Computed values

We ran LC-ωPBE-D3(BJ)/SMD//B3LYP-D4 on the aqueous-phase reaction in which peroxyacetic acid oxidizes the Si–H bond of the silicon model cluster Si(SiH3)F2–H (3 further explicit waters, etchant at 1 mol/L, multistep oxidation) (remark: this method missed its lab check) and found that its Gibbs energy change ΔG for forming the prereaction complex from the separated reactants at 25 °C is 25.2 kJ/mol, its G(TS1) − G(separated reactants) for Si–O bond formation with H transfer at 25 °C is 28.4 kJ/mol, its G(adduct intermediate) − G(separated reactants) at 25 °C is 30.5 kJ/mol, its G(TS2) − G(separated reactants) for H–O bond making, Si–H and O–O bond breaking and H transfer at 25 °C is 92.7 kJ/mol and its G(product complex) − G(separated reactants) at 25 °C is -443.8 kJ/mol.
We ran ωB97M-V/C-PCM//B3LYP-D4 on the aqueous cleavage of the Ge-Si bond of GeH2(SiH3)-SiH3 (a cluster model of SiGe) by water (helped by ethylenediamine) (3 further explicit waters, etchant at 1 mol/L, direct path with no adduct) (remark: this method missed its lab check) and found that its Gibbs energy change ΔG for forming the prereaction complex from the separated reactants at 25 °C is 31.5 kJ/mol, its ΔG of the intermediate vs. separated reactants (bond broken, new group bound to the center, 25 °C) is 135.8 kJ/mol, its ΔG‡(TS2, H transfer) measured from the separated reactants at 25 °C is 142.3 kJ/mol and its G(product complex) − G(separated reactants) at 25 °C is 33.8 kJ/mol.